Calculations on orthorhombic CoNiRu2Cu3 (Imm2) with PET-OMat-S (machine-learned potential) yield a shear modulus (Hill average) of 73.96 GPa, a Young's modulus (Hill average) of 194.8 GPa, a highest zone-centre vibration of the computed cell of 249.4 cm⁻¹, an energy of mixing from CoNi3Cu3 and CoRu3Cu3 in the Imm2 structure of 40.45 meV/atom, a Poisson's ratio (Hill average) of 0.317 and a longitudinal speed of sound in a polycrystal of 5.264 km/s.
Calculations on a (010)-cut slab of MgOsO4 (about 13 Å thick ({110} on the underlying tetragonal axes), with Se for the outermost O) with TASK (remark: doubtful: the result may have an error that comes from the set-up or the analysis) yield a largest spin moment on one atom of 1.416 μB.
With DFT-PBEsol, we obtain for monoclinic Pd2In2Ga (Cm) a density of states within about 0.4 eV of the Fermi level of 0.289 states/eV per atom and an energy of mixing from Pd2In3 and Pd2Ga3 in the P-3m1 structure of 43.13 meV/atom.
Calculations on tetragonal ScPd2Ag (P4/mmm) with DFT-r2SCAN yield a density of states within about 0.4 eV of the Fermi level of 0.476 states/eV per atom.
Calculations on an isolated sheet of rhombohedral CaI2 (R-3m) (1 layer) with PBEsol+D3(BJ) yield an ionization energy of 6.69 eV.
Calculations on the (001) surface of CsAuTe (Pmma) (7.3 Å film) with EV93 yield an electron affinity of 1.43 eV.
With WC, we obtain for a neutral V_Zn center (site 1 of 5) in monoclinic MgZn5SSe5 (Cm) (36-atom cell) (remark: doubtful: the moment doesn't fit the electron count, so bands are partly filled on this k-mesh) a net spin moment of the cell of 0.913 μB and a largest spin moment on one atom of 0.177 μB.
With DFT-PBEsol, we obtain for a neutral V_Li center in monoclinic LiHSe (Cc) (72-atom cell, from the pure elements) a defect formation energy of 3.41 eV.
Calculations on a neutral V_C center (site 3 of 4) in orthorhombic ZrSi2C3 (Pmm2) (48-atom cell, from the pure elements) with DFT (LDA) (remark: doubtful: it includes the strain energy of another functional's geometry) yield a defect formation energy of -0.08 eV.
With rev-vdW-DF2, we obtain for a hexagonal Au2Bi3(0001) slab (P6_3/mmc) (20.0 Å film) a density of states within about 0.2 eV of the Fermi level of 0.525 states/eV per atom.
With DFT-r2SCAN, we obtain for Tl substituting for Hg (2-fold site) in Hg3PI3 (Pm) (1 in 12) a net spin moment of the cell of 1 μB and a largest spin moment on one atom of 0.254 μB.
Calculations on triclinic Cs2Bi2O5 (P1) with DFT-PBEsol yield a Poisson's ratio (Hill average) of 0.329, a longitudinal speed of sound in a polycrystal of 2.504 km/s, a transverse speed of sound in a polycrystal of 1.265 km/s and an elastic Debye temperature of 147.8 K.